When Cs2SnBi2 (No. 12) is calculated with r2SCAN+rVV10, the formation enthalpy is -0.41 eV per atom.
When CaNb2O4 (No. 57) is calculated with r²SCAN, the formation enthalpy is -2.93 eV per atom.
We ran r²SCAN on ordered ScTe0.5S0.5 (No. 160) and found that its formation enthalpy is -1.72 eV per atom.
When Gd3InO (No. 221) is calculated with r²SCAN, the formation enthalpy is -1.53 eV per atom.
We ran HSE06+D3 on HgZnB4C16N16 (P-3m1) and found that its formation enthalpy is 0.34 eV per atom.
We ran r²SCAN on Cr3Si-type Mo3Si and found that its formation enthalpy is -0.33 eV per atom. Measurements on it find a formation enthalpy of -116.4 kJ/mol (cubic).
When Y3WO7 (No. 63) is calculated with r2SCAN+U, the formation enthalpy is -3.46 eV per atom.
We ran r2SCAN+U on Tl2MoF5 (Pnma) and found that its formation enthalpy is -2.40 eV per atom.
When Bi15AlZr16O56 (R-3m) is calculated with r²SCAN, the formation enthalpy is -2.60 eV per atom.
We ran r²SCAN on Gd7Sc8VO16 (R-3m) and found that its formation enthalpy is -2.98 eV per atom.
We ran r2SCANh on Zn8InO5(BO3)2(OH)3 (No. 5) and found that its formation enthalpy is -1.65 eV per atom.
When Zr2BS (No. 194) is calculated with r²SCAN, the formation enthalpy is -1.38 eV per atom.
When C14 HfAl2 (No. 194) is calculated with r²SCAN, the formation enthalpy is -0.51 eV per atom.
We ran r²SCAN on Ta4C3 (No. 160) and found that its formation enthalpy is -0.65 eV per atom.
When Ta2Cr3Si (No. 194) is calculated with r²SCAN, the formation enthalpy is -0.28 eV per atom.
When NaZr3N4 (Cmmm) is calculated with r²SCAN, the formation enthalpy is -1.65 eV per atom.